Computed values

When a surface Hf atom (bonded to 3 O and 4 F, and to F of the adsorbate; 2.0 Å below the adsorbate-free surface's top heavy atom) beside reacted SF4 (split into F3S (with no bond to the surface) and F (on Hf)) on fluorinated monoclinic HfO₂(1̄11) surface (18.3 F/nm²) (adsorption density 0.76 nm⁻²) is calculated with HSE06 ΔSCF on r2SCAN+rVV10 geometries (remark: its lab check passed, but had no case like this; the surface is metastable, as it has a lower form; other products may be lower; less sure for a transition metal in a compound), the XPS chemical shift of Hf 4f7/2 from the substrate component is 1.08 eV.